How well do first-principles methods describe β-BaFe2S4 (I4/m)?

Lattice constant c. Calculations give 5.185 Å with DFT-PBE. Experiment gives 5.292 Å (β).

Lattice constant a. Calculations give 7.725 Å with DFT-PBE. Experiment gives 7.678 Å (β).